DFT results

* CaPb2O2Cl2, lead-site tin (Sn_Pb) in a sheet, site fraction 1/10: DFT-LDA (remark: doubtful) ionization energy 6.21 eV
* Sc2NiAl4Ge2 (I4/mmm): r2SCAN meta-GGA theoretical band gap 0.00 eV
* Zr2CrZn (P4/mmm), (110) surface plane, slab thickness = 9.2 Å: DFT (PBEsol) work function Φ 4.10 eV
* La6C2N (C2/m), (010) surface plane, slab thickness = 5.5 Å: PET-OMAD-S (machine-learned potential) surface energy σ 0.76 J/m²
* Sr2Mg6Sn3 (P-62m): r2SCAN meta-GGA E_form -0.38 eV per atom
* ScIrO4 (P21/c), (001) surface plane, slab thickness = 7.0 Å: HISS ionization energy 7.05 eV
* AgGeSiP3 (Cm), (010) surface plane, slab thickness = 7.5 Å: DFT (PBEsol) ionization energy 5.25 eV
* RaAs2O6 (P-31m): DFT (PBEsol) orientationally averaged effective hole mass (harmonic average) 2.135 mₑ, isotropic shear modulus μ (Hill approximation) 53.99 GPa, isotropic Young's modulus in the Voigt–Reuss–Hill (VRH) scheme 139.5 GPa, elastic stiffness constant C11 237.8 GPa, elastic stiffness constant C12 90.83 GPa